With MACE-MPA-0 (machine-learned potential), we obtain for Sr2LaFe2RuO9 (P-3m1) (remark: doubtful: the cell and its end members may not have kept one structure) an excess enthalpy over a mechanical mixture of P-3m1 Sr2LaFe3O9 and P-3m1 Sr2LaRu3O9 of -70.95 meV atom⁻¹.